compound & symmetry & case & theory & electron affinity χ [eV] \\
\hline
(100) tetragonal Fr₂MoOCl₅ surface & I4mm & 3.6 Å thick & HSEsol & 3.74 \\